[GGA-PBEsol] MoW2Re in Ama2: mean nearest-neighbour (NN) distance of molybdenum for a coordination number of 14 = 2.899 Å